[r2SCAN+rVV10] tetragonal Tl2CdI2Cl2 (space group I4/mmm, No. 139): field gradient Vzz (Tl) = -0.83 ×10²¹ V/m², field gradient's asymmetry (Tl) = 0.00, field gradient Vzz (Cd) = 0.20 ×10²¹ V/m², field gradient's asymmetry (Cd) = 0.00, field gradient Vzz (I) = 19.6 ×10²¹ V/m², field gradient's asymmetry (I) = 0.00
[r2SCAN] monoclinic ScZr2Zn (space group Cm, No. 8): mean Bader charge (Sc) = 1.18 e, mean Bader charge (Zr) = 0.11 e, mean Bader charge (Zn) = -1.39 e
[r2SCAN] hexagonal YHSe (space group P-6m2, No. 187): electron density of states mass = 0.30 m_e, effective density of conduction states at 300 K = 4.2e+18 per cm³, distance to the next conduction band = 1.74 eV, hole mass = 0.26 m_e, hole density of states mass = 0.32 m_e, effective density of valence states at 300 K = 4.6e+18 per cm³
[r2SCAN+rVV10] rhombohedral Sr3P2S8 (space group R-3c, No. 167): mean Bader basin volume (Sr) = 19.4 Å³, mean Bader basin volume (P) = 10.1 Å³, mean Bader basin volume (S) = 32.1 Å³
[r2SCAN] La2AgO2 (space group I4/mmm): interband ε2 (3 eV) = 4.6, interband ε2 (5 eV) = 3.7
[r2SCAN+rVV10 shifted to the HSE06 gap] C18H30N4S2 (space group P-1): onset of direct absorption at 1 per μm = 4.86 eV, computed onset above band gap = 0.04 eV, onset of direct absorption at 10 per μm = 4.93 eV, direct absorption at 589 nm = 0.00 per μm, efficiency of an ideal solar cell 0.5 μm thick by direct absorption = 0.0 %
[r2SCAN] orthorhombic ZrVCo2 (space group Pnma, No. 62): quadrupole coupling size (V) = 1.38 MHz, highest NQR line (V) = 0.277 MHz
[r2SCAN] Ba2FeScAsO3 (space group P4/nmm): electrons per atom (filled shells, Ba 5p) = 5.9, band centre from the valence band top (filled shells, Ba 5p) = -12.99 eV, electrons per atom (filled shells, Fe 3d) = 6.6, band centre from the valence band top (filled shells, Fe 3d) = -2.77 eV, electrons per atom (filled shells, Sc 3d) = 1.3, band centre from the valence band top (filled shells, Sc 3d) = -4.03 eV
[r2SCAN+rVV10] cubic LiTl2InCl6 (space group Fm-3m, No. 225): bulk over shear modulus = 1.87, longitudinal sound speed = 3.31 km/s, transverse sound speed = 1.85 km/s, mean sound speed = 2.06 km/s, Debye temperature = 210 K, minimum lattice thermal conductivity = 0.46 W/(m K)
[r2SCAN+rVV10] trigonal W3MoSe4S4 (space group P3m1, No. 156): electron density of states mass = 1.5 m_e, effective density of conduction states at 300 K = 4.6e+19 per cm³, distance to the next conduction band = 0.00 eV, hole mass = 0.88 m_e, hole density of states mass = 0.80 m_e, effective density of valence states at 300 K = 1.8e+19 per cm³
[r2SCAN+rVV10] Ba3Sb2 (space group I-42d): nearest neighbours (Ba–Sb) = 3.39 Å
[r2SCAN+rVV10] Ag3SnCl8 (space group C222): states at the Fermi level = 0.43 per eV per atom
[r2SCAN] trigonal Hf3Mn8Ga (space group P3m1, No. 156): states at the Fermi level = 0.62 per eV per atom
[r2SCAN] B2 TiTc: nearest neighbours (Ti–Tc) = 2.68 Å
[r2SCAN] tetragonal La2Ir4SnAs3 (space group P-4m2, No. 115): mean Bader basin volume (La) = 20.4 Å³, mean Bader basin volume (Ir) = 21.3 Å³, mean Bader basin volume (Sn) = 17.1 Å³, mean Bader basin volume (As) = 16.8 Å³
[r2SCAN] cubic Ti2Rh6B (space group Fm-3m, No. 225) (remark: metallic, and in good metals electrons carry most of the heat): electronic thermal conductivity by Wiedemann Franz at 300 K = 42 W/(m K), bulk over shear modulus = 2.08, longitudinal sound speed = 6.42 km/s, transverse sound speed = 3.48 km/s, mean sound speed = 3.88 km/s, Debye temperature = 487 K, minimum lattice thermal conductivity = 1.3 W/(m K)
[HSE06] monoclinic C6H12CaMnO12 (space group C2/c, No. 15): computed least direct gap = 4.54 eV
[r2SCAN+U] orthorhombic BaLa2CoO5 (space group Immm, No. 71): gap slope with pressure = -36.6 meV/GPa, computed gap slope with log volume = 4.41 eV, computed least direct gap slope with log volume = 4.30 eV, log moment slope with log volume = 0.04, hydrostatic bulk modulus = 120 GPa
[r2SCAN] monoclinic Sc3CS2 (space group C2/m, No. 12): resistivity times mean free path along worst axis = 23.7 ×10⁻¹⁶ Ω m²
[r2SCAN] tetragonal Sc3MgZr2 (space group P4/mmm, No. 123): field gradient Vzz (Mg) = -0.48 ×10²¹ V/m², field gradient's asymmetry (Mg) = 0.00, quadrupole coupling size (Mg) = 2.33 MHz, highest NQR line (Mg) = 0.700 MHz, field gradient Vzz (Zr) = 1.04 ×10²¹ V/m², field gradient's asymmetry (Zr) = 0.00
[r2SCAN] tetragonal BaAu2GaSn (space group P4/nmm, No. 129): nearest neighbours (Au–Ga) = 2.65 Å, nearest neighbours (Au–Sn) = 2.79 Å, nearest neighbours (Ba–Ga) = 3.57 Å
[HSE06] orthorhombic Rb2PtAs (space group Cmcm, No. 63): computed band gap = 0.0 eV
[r2SCAN] tetragonal Ca4AuZn2 (space group I4/mmm, No. 139): volume = 28 Å³ per atom
[r2SCAN] tetragonal Gd2PtAl4Ge2 (space group I4/mmm, No. 139): resistivity times mean free path along worst axis = 104 ×10⁻¹⁶ Ω m²